Computed values

Compound & Space group & Case & Method & Lattice parameter along the a axis [Å] & Length of lattice vector c [Å] & Average distance from the dopant site to its 6 nearest neighbors [Å] & Volumetric strain based on volume per atom [%] \\
\hline
NbS & P3m1 & Mo substituting for Nb, 1 in 18 & r²SCAN & 3.295 & 3.310 & 2.514 & -0.416 \\